{"compound": "beta-NaFeO2", "method": "DFT (r2SCAN)", "mean spins with what they induce (Fe) [μB]": 4.62}
{"compound": "SrVTeO6", "space_group": "P312, #149", "method": "DFT (r2SCAN)", "mean spins with what they induce (V) [μB]": 1}
{"compound": "Sr2CaIrO6", "space_group": "I4/m", "method": "DFT (r2SCAN)", "mean spins with what they induce (Ir) [μB]": 2.84}
{"compound": "RbLiMnSe2", "space_group": "I-4m2, #119", "method": "DFT (r2SCAN)", "mean spins with what they induce (Mn) [μB]": 4.84}
{"compound": "NaNi2P3O10", "space_group": "P2_1/m, #11", "method": "r²SCAN+U", "mean spins with what they induce (Ni) [μB]": 2}
{"compound": "GdV(PO4)2", "space_group": "C2", "method": "r²SCAN+U", "mean spins with what they induce (Gd) [μB]": 7, "mean spins with what they induce (V) [μB]": 2}
{"compound": "Tl3Cr2Cl7", "space_group": "I4/mmm, #139", "method": "DFT (r2SCAN)", "mean spins with what they induce (Cr) [μB]": 4}
{"compound": "HfTi4In3", "space_group": "P4/mmm, #123", "method": "DFT (r2SCAN)", "remark": "With all its spins parallel, the crystal lies 5.6 meV per spin above this order in r2SCAN, which is far less than in the model. So its spins don't follow the model, and none of these values can be relied on", "mean spins with what they induce (Ti) [μB]": 0.84}
{"compound": "ZnCr2O4", "space_group": "Fd-3m", "method": "r²SCAN+U", "mean spins with what they induce (Cr) [μB]": 3}
{"compound": "TaFeGe", "space_group": "Pnma, #62", "method": "DFT (r2SCAN)", "mean spins with what they induce (Fe) [μB]": 2.37}
{"compound": "RbGdSe2", "space_group": "R-3m, #166", "method": "r²SCAN+rVV10", "mean spins with what they induce (Gd) [μB]": 7}
{"compound": "SrFe2Ga9", "space_group": "P6/mmm, #191", "method": "DFT (r2SCAN)", "mean spins with what they induce (Fe) [μB]": 0.88}
{"compound": "FeIrBr6", "space_group": "P-31c, #163", "method": "r²SCAN+U+rVV10", "mean spins with what they induce (Fe) [μB]": 5}
{"compound": "FeF4", "space_group": "P2_1/c, #14", "method": "r²SCAN+U+rVV10", "mean spins with what they induce (Fe) [μB]": 4}
{"compound": "RbMnCr2O8", "space_group": "P-1, #2", "method": "r²SCAN+U", "mean spins with what they induce (Mn) [μB]": 4}
{"compound": "K11LiMn4O16", "space_group": "I-42m, #121", "method": "r²SCAN+U", "mean spins with what they induce (Mn) [μB]": 2}